With r²SCAN, we obtain for a Zn atom (bonded to 4 O; 3.96 Å from the defect) at interstitial H (charge +1; as a hydroxyl; nearest metals Ga at 2.5 Å, Zn at 2.5 Å, Ga at 2.7 Å, Ga at 3.4 Å and In at 3.4 Å) in a-InGaZnO4 (cooling rate 270 K/ps) (remark: not checked against measurements; a learned potential made the glass; without the cell's charged background, about 0.2 eV higher per unit of positive charge; with the core hole its sign may differ) a Zn 1s BE shift (initial state only) vs. mean Zn BE of the defect-free film of -0.68 eV and an initial-state chemical shift of the Zn 1s XPS binding energy from the same atom's defect-free value of 0.04 eV.

Calculations on the reaction O-[C4H12NSi]* + Ru(EtCp)(NC4H4) → O-Ru(NC4H4)* + [C4H12NSi]EtCp (Ru(EtCp)(NC4H4) = (ethylcyclopentadienyl)(pyrrolyl)ruthenium) at a full inhibitor layer of bis(dimethylamino)dimethylsilane (bound by SiMe2(NMe2)2 + H* → SiC4H12N* + C2H7N; 2.1 per nm²), less one molecule per cell, on amorphous SiO2 with 4.1 OH per nm² (1.45 nm² cell, gas at 10 Pa) with transition-state theory on optB88-vdW//r2SCAN+rVV10 (remark: not checked against measurements; from a constrained structure, not a true saddle; one patch of a glass that a learned potential made; the final products' energy is unknown; the reference layer relaxed to a lower form; the slab has a lower form; with estimated vibrations) yield a log10 of the site-normalized net reaction rate in s⁻¹ at 150 °C, with competing channels neglected of -46.7, a log10 of the site-normalized net reaction rate in s⁻¹ at 250 °C, with competing channels neglected of -37.2 and a log10 of the site-normalized net reaction rate in s⁻¹ at 350 °C, with competing channels neglected of -31.6.